Compound & Symmetry & Theory & Mean distance from the Sc site to its first shell of neighbours [Å] \\
\hline
Sc$_{2}$GaAlO$_{6}$ & No. 8 & LDA & 2.109 \\